{"formula": "Ta3MoSe8 (tantalum molybdenum selenide)", "case": "sheet", "xc": "DFT (LDA)", "average nearest-neighbor distance [angstrom]": 2.516, "thickness excluding van der Waals radii [angstrom]": 3.605, "unit-cell parameter a [angstrom]": 3.362, "length of lattice vector b [angstrom]": 11.58, "⟨dNN⟩ (Mo site, 6-fold coordination) [angstrom]": 2.567}
{"formula": "CuPt-ordered In2PAs", "sg": "R3m", "case": "+3% biaxial strain in the (0001) plane, other dimensions held", "xc": "DFT-PBE", "average nearest-neighbor distance [angstrom]": 2.645, "shortest bond length from P to its first coordination sphere [angstrom]": 2.606, "longest center-to-vertex distance in the P coordination polyhedron [angstrom]": 2.669}